First-principles data

| crystal | symmetry | theory | formation energy from the elements [eV/atom] |
|---|---|---|---|
| CdZnGa4O8 | R3m | DFT-PBEsol | -1.71 |
| intermetallic ReOs$_{7}$ | P$\bar{6}$m2, hexagonal | PET-OMAD-S (machine-learned potential) | -0.03 |